Simulation summary

r2SCAN meta-GGA run on amorphous InGaZnO4, O atom (bonded to 3 In and 1 Ga; 3.44 Å from the defect) at an O vacancy holding one H (charge +1; as H on metal; the missing O was bonded to 1 In, 1 Ga and 1 Zn; nearest metals Zn at 2.0 Å, Ga at 2.0 Å, In at 2.5 Å, Ga at 2.7 Å and Ga at 3.1 Å) (remark: not checked against measurements; a learned potential made the glass; without the cell's charged background, about 0.2 eV higher per unit of positive charge; with the core hole its sign may differ) finished: O 1s BE shift (initial state only) vs. mean O BE of the defect-free film = 0.28 eV, initial-state O 1s core-level shift (CLS) from the same atom's binding energy in the pristine structure = 0.08 eV